DFT results

* tetragonal Ba-Ir-Au-Ga compound BaIrAuGa2 [No. 123]: r²SCAN average imaginary part of the interband relative permittivity (800–2500 nm) 2.6